Computed values

Be3ZnSeTe3 (space group Pm, no. 6) (+2% biaxial strain in the (100) plane, other dimensions held) was studied in HSE06 (remark: without LO-TO splitting), where its ω_max(Γ) equals 507 1/cm.

Within GFN1-xTB (tight binding), ordered Sn0.4Si0.2Ge0.4 (space group Imm2, no. 44) is found to have a Sn2Si3–Sn2Ge3 mixing energy (Imm2 endmembers as reference) of -72.78 meV/atom.